[r2SCAN] BaPdO2 in Cmcm (remark: elastically unstable): 44 component of the elastic stiffness tensor in Voigt notation = 18.5 GPa, 55 component of the elastic stiffness tensor in Voigt notation = -19.2 GPa, 66 component of the elastic stiffness tensor in Voigt notation = 37.8 GPa
[r2SCAN] Sc2ZrRh4Zn in R-3m, rhombohedral: unscreened Drude plasma energy = 3.50 eV, lowest unscreened intraband plasma energy over electric-field directions = 3.42 eV, lowest bulk plasmon energy = 12.40 eV, localized surface plasmon resonance quality factor −ε_1/ε_2 at 633 nm = 0.11, solar energy absorption of an opaque layer = 44 %, visible light transmittance of a 10 nm film = 38 %